With r2SCAN meta-GGA, we obtain for a boron substitutional on aluminum paired with an yttrium substitutional on aluminum (B_Al–Y_Al) in 2H-AlN (q = -1, point group Cs) a d_min(B–N) at the defect of 1.523 Å and a total spin magnetic moment of 1 Bohr magnetons.